crystal  method  remark  result
gas-phase reaction LaCl3 → LaCl2 + Cl  CCSD(T)//PBE0-D3(BJ)  not checked against measurements  bond dissociation energy at 298 K (as an enthalpy) 507.9 kJ mol⁻¹
gas-phase reaction YCp2(OH) → YCp2 + OH  ωB97M(2)//PBE0-D3(BJ)  not checked against measurements  bond dissociation energy at 298 K (as an enthalpy) 525.5 kJ mol⁻¹
gas-phase reaction MoF2 → MoF + F  PBE0-D3(BJ)  -  bond dissociation energy at 298 K (as an enthalpy) 496.4 kJ mol⁻¹; reaction entropy change at 298 K, 1 bar 114 J/(mol K)
gas-phase reaction BF2(OH) → BF(OH) + F  ωB97M-V//PBE0-D3(BJ)  not checked against measurements  bond dissociation energy at 298 K (as an enthalpy) 707.7 kJ mol⁻¹; reaction free energy at 298 K and 1 bar 666 kJ mol⁻¹; reaction free energy at 500 K and 1 bar 636 kJ mol⁻¹; reaction free energy at 700 K and 1 bar 607 kJ mol⁻¹
gas-phase reaction MoI3 → MoI2 + I  ωB97M(2)//PBE0-D3(BJ)  -  bond dissociation energy at 298 K (as an enthalpy) 257.1 kJ mol⁻¹
gas-phase reaction MoCp2H2 → MoCpH2 + Cp  PBE0-D3(BJ)  not checked against measurements; a ground state's spin is unsure  bond dissociation energy at 298 K (as an enthalpy) 483.1 kJ mol⁻¹; reaction entropy change at 298 K, 1 bar 260 J/(mol K)
the gas-phase reaction CoEt(CO)4 → CoEt(CO)3 + CO  ωB97M-V//PBE0-D3(BJ)  this method missed its lab check  bond dissociation energy at 298 K (as an enthalpy) 84.1 kJ mol⁻¹; reaction free energy at 298 K and 1 bar 40 kJ mol⁻¹; reaction free energy at 500 K and 1 bar 9 kJ mol⁻¹; reaction free energy at 700 K and 1 bar -21 kJ mol⁻¹
gas-phase reaction Ta(O)Et3 → Ta(O)Et2 + Et  PBE0-D3(BJ)  -  bond dissociation energy at 298 K (as an enthalpy) 299.3 kJ mol⁻¹; reaction entropy change at 298 K, 1 bar 174 J/(mol K)